DFT-PBEsol gives tetragonal Ni<sub>2</sub>B (I4/mcm, No. 140) a net magnetic moment μ of 0.0 μ_B/atom.